Computed values

crystal & system & theory & remark & C_Q(⁷¹Ga) [MHz] \\
\hline
a-GaZnO (Ga:Zn = 5:1) & Ga atom (bonded to 5 O; 3.87 Å from the defect) at an O vacancy (charge +2; the missing O was bonded to 3 Ga and 1 Zn; nearest metals Zn at 2.3 Å, Ga at 2.4 Å, Ga at 2.5 Å, Ga at 2.6 Å and Ga at 3.2 Å) & LAK on r2SCAN geometries & such values missed their lab check; a learned potential made the glass; includes a lasting rearrangement of the glass & -27.7 \\
a-InGaO (In:Ga = 1:5) & Ga atom (bonded to 5 O and 1 H; to 6 O without the defect; 2.07 Å from the defect) at an O vacancy holding two H (charge 0; as two H on metals; the missing O was bonded to 3 Ga; nearest metals Ga at 2.0 Å, Ga at 2.1 Å, Ga at 2.5 Å, Ga at 3.4 Å and In at 3.5 Å) & HSE06 on r2SCAN geometries & such values missed their lab check; a learned potential made the glass; the sign means little, as η is near 1 & 10.8 \\